Simulation summary

crystal & case & theory & remark & optical charge transition level from 0 to -1 with respect to the VBM of orthorhombic-phase Hf0.5Zr0.5O2, positive upward [eV] & reorganization energy in the final charge state, q = 0 → -1 [eV] & optical charge transition level from -1 to 0 with respect to the VBM of orthorhombic-phase Hf0.5Zr0.5O2, positive upward [eV] & reorganization energy in the final charge state, q = -1 → 0 [eV] & mass-weighted atomic displacement on charge capture or emission, ΔQ (0/-1) [amu^½ Å] \\
\hline
interstitial H near the interface of orthorhombic Hf0.5Zr0.5O2(100) on amorphous Al2O3 & 6.4 Å into the orthorhombic Hf0.5Zr0.5O2 from interface 1, bonded to 1 O at charge +1, bonded to 1 Hf + 2 Zr at charge -1 & DFT-HSE06 & one site in one model; a metastable level; the H stays a proton, with its electrons on the stack's own atoms; this method missed its lab check; includes rebonding & 5.67 & 3.05 & 0.56 & 2.06 & 4.9 \\